Simulation summary

* Rh5Ni (space group Cmmm), in the unit cell of Rh5Pt: r2SCAN+rVV10 density of states N(E) averaged over approximately EF ± 0.2 eV 1.226 states/eV per atom, spin polarization near the Fermi level -3.53 %, largest atomic spin magnetic moment 1.014 μB
* MgAlB4 (space group P6/mmm): DFT (PBEsol) density of states N(E) averaged over approximately EF ± 0.2 eV 0.116 states/eV per atom